DFT results

[r²SCAN+rVV10] BaHgTe2 (space group Pmc21): magnetic moment = 0.00 μB/atom
[r2SCAN meta-GGA] FeScO2(OH)2 (space group P21): magnetic moment = 0.00 μB/atom
[r2SCAN meta-GGA] SrCdGe (space group Pnma): magnetic moment = 0.00 μB/atom
[HSE06 hybrid DFT] Rb2KTlF6 (space group Fm-3m): magnetic moment = 0.00 μB/atom
[r²SCAN+rVV10] Ta8W3Re5Se2 (space group P4mm): magnetic moment = 0.00 μB/atom
[r2SCAN meta-GGA] YNi4Si2 (space group P42/mnm): magnetic moment = 0.00 μB/atom
[r²SCAN+U] CsCrF6 (space group R-3m) (remark: the magnetic order is undecided): magnetic moment = 0.12 μB/atom
[GGA-PBE] CsAlO2 (space group Cmce): magnetic moment = 0.00 μB/atom
[r2SCAN meta-GGA] AgNiO2 (space group C2/m): magnetic moment = 0.25 μB/atom
[r²SCAN+rVV10] CoAlSb2Se6 (space group Pmn21): magnetic moment = 0.00 μB/atom
[r2SCAN meta-GGA] GdLu2Co6 (space group P-1): magnetic moment = 0.01 μB/atom
[r²SCAN+rVV10] K2MgSiS4 (space group P21): magnetic moment = 0.00 μB/atom
[r2SCAN meta-GGA] Sr2BeCrN4 (space group I-4): magnetic moment = 0.00 μB/atom
[r²SCAN+rVV10] K2OsO2Cl4 (space group I4/mmm): magnetic moment = 0.00 μB/atom
[r²SCAN+rVV10] CuInI2 (space group I4/mcm): magnetic moment = 0.00 μB/atom
[r²SCAN+rVV10] Li2CuVS4 (space group I-4): magnetic moment = 0.00 μB/atom